[PBEsol ΔSCF on r²SCAN+rVV10 geometries] monoclinic HfO2(-111) hydroxylated to 2.3 bridged and 2.3 terminal OH groups/nm², surface Hf atom (bonded to 6 O, and to N of the adsorbate; 1.8 Å below the adsorbate-free surface's top heavy atom; one of 2 alike) beside the adsorbed product of the step O-Hf(NMe2)3* + O3 → O-Hf(NMe2)2(NMeCH2-OOOH)* (earlier: Hf(NMe2)4 binds at O-H and loses NMe2 as HNMe2), surface coverage 0.76 nm⁻² (remark: its lab check passed, but had no case like this; its calibration, in a metal, may not carry over; the product may have lower forms; less sure for a transition metal in a compound): Hf 4f7/2 XPS binding energy referred to the vacuum level of the surface before adsorption and calibrated to a single measured peak = 20.99 eV
[r²SCAN ΔSCF on r²SCAN+rVV10 geometries] (101)-oriented α-cristobalite SiO2 with 4.9 × 10¹⁴ surface NH2 groups/cm², Hf atom (in C9H24HfN3; bonded to 3 N, and to 2 N of the surface) of the adsorbed product of the step N-H* + Hf(NEtMe)4 → N-Hf(NEtMe)3* + HNEtMe, surface coverage 0.61 nm⁻² (remark: its lab check passed, but had no case like this; one of several forms of this termination; the surface is metastable, as it has a lower form; its calibration, in a metal, may not carry over; the product may have lower forms; less sure for a transition metal in a compound): Hf 4f7/2 XPS binding energy referred to the vacuum level of the surface before adsorption and calibrated to a single measured peak = 19.62 eV
[PBEsol ΔSCF on r²SCAN+rVV10 geometries] W(110) (clean surface), Hf atom (bonded to 4 O, and to W of the surface) of intact adsorbed Hf(OMe)4, surface coverage 0.88 nm⁻² (remark: its lab check passed, but had no case like this; its calibration, in a metal, may not carry over; less sure for a transition metal in a compound): Hf 4f7/2 core-level binding energy relative to E_F (calibrated against one experimental peak) = 14.87 eV
[PBEsol ΔSCF on r²SCAN+rVV10 geometries] Ru(0001) (clean surface), Hf atom (bonded to 4 I, and to 3 Ru of the surface) of intact adsorbed HfI4, surface coverage 0.99 nm⁻² (remark: its lab check passed, but had no case like this; partly dissociated, with a bond stretched by over 18%; its calibration, in a metal, may not carry over; less sure for a transition metal in a compound): Hf 4f7/2 core-level binding energy relative to E_F (calibrated against one experimental peak) = 15.00 eV
[r²SCAN ΔSCF on r²SCAN+rVV10 geometries] clean C54-TiSi2(001) slab, Hf atom (bonded to 4 I, and to 2 Si and 2 Ti of the surface) of intact adsorbed HfI4, surface coverage 0.64 nm⁻² (remark: its lab check passed, but had no case like this; the thin slab distorts; the surface is metastable, as it has a lower form; its calibration, in a metal, may not carry over; less sure for a transition metal in a compound): Hf 4f7/2 core-level binding energy relative to E_F (calibrated against one experimental peak) = 15.15 eV
[HSE06 ΔSCF on r²SCAN+rVV10 geometries] bare alpha-Al2O3 (0001), Hf atom (bonded to 4 I, and to 3 O of the surface) of intact adsorbed HfI4, surface coverage 0.73 nm⁻² (remark: its lab check passed, but had no case like this; its calibration, in a metal, may not carry over; at best metastable, as a reacted form is lower; less sure for a transition metal in a compound): Hf 4f7/2 XPS binding energy referred to the vacuum level of the surface before adsorption and calibrated to a single measured peak = 22.51 eV
[PBEsol ΔSCF on r²SCAN+rVV10 geometries] bare Mo(110), Hf atom (in Cl3Hf; bonded to 3 Cl, and to 4 Mo of the surface) of the adsorbed product of the step HfCl4 → HfCl3* + Cl*, coverage 0.89 per nm² (remark: its lab check passed, but had no case like this; its calibration, in a metal, may not carry over; the product may have lower forms; less sure for a transition metal in a compound): Hf 4f7/2 core-level binding energy relative to E_F (calibrated against one experimental peak) = 15.31 eV
[r²SCAN ΔSCF on r²SCAN+rVV10 geometries] ZrO2(-111) (monoclinic, hydroxylated, bridging OH at 4.5 nm⁻²), Hf atom (in C6H18HfN3; bonded to 3 N, and to 2 O of the surface) of the adsorbed product of the step O-H* + Hf(NMe2)4 → O-Hf(NMe2)3* + HNMe2, surface coverage 0.75 nm⁻² (remark: its lab check passed, but had no case like this; its calibration, in a metal, may not carry over; the product may have lower forms; less sure for a transition metal in a compound): Hf 4f7/2 XPS binding energy referred to the vacuum level of the surface before adsorption and calibrated to a single measured peak = 20.10 eV
[r²SCAN ΔSCF on r²SCAN+rVV10 geometries] (0001) face of beta-Si3N4 bearing 6.0 NH2 and 6.0 NH species per square nanometre, Hf atom (in Cl2Hf; bonded to 2 Cl, and to 4 N of the surface) of the adsorbed product of the step N-H* + N-HfCl3* → (N)2HfCl2* + HCl (earlier: HfCl4 binds at N-H and loses Cl as HCl), surface coverage 0.67 nm⁻² (remark: its lab check passed, but had no case like this; its calibration, in a metal, may not carry over; the product may have lower forms; less sure for a transition metal in a compound): Hf 4f7/2 XPS binding energy referred to the vacuum level of the surface before adsorption and calibrated to a single measured peak = 20.10 eV
[r²SCAN ΔSCF on r²SCAN+rVV10 geometries] hydroxylated β-Ga2O3(010) (5.8 terminal OH/nm², 5.8 bridging OH/nm²), Hf atom (in C9H24HfN3; bonded to 3 N, and to 3 O of the surface) of the adsorbed product of the step O-H* + Hf(NEtMe)4 → O-Hf(NEtMe)3* + HNEtMe, surface coverage 0.73 nm⁻² (remark: its lab check passed, but had no case like this; its calibration, in a metal, may not carry over; the product may have lower forms; less sure for a transition metal in a compound): Hf 4f7/2 XPS binding energy referred to the vacuum level of the surface before adsorption and calibrated to a single measured peak = 20.01 eV
[PBEsol ΔSCF on r²SCAN+rVV10 geometries] clean (100)-oriented TiN surface, Hf atom (bonded to 4 Br, and to N of the surface) of intact adsorbed HfBr4, surface coverage 0.86 nm⁻² (remark: its lab check passed, but had no case like this; its calibration, in a metal, may not carry over; less sure for a transition metal in a compound): Hf 4f7/2 core-level binding energy relative to E_F (calibrated against one experimental peak) = 15.68 eV